First-principles data

* BiPd2Sr2 (space group Immm, no. 71): r2SCAN+rVV10 D(E_F) 0.43 per eV per atom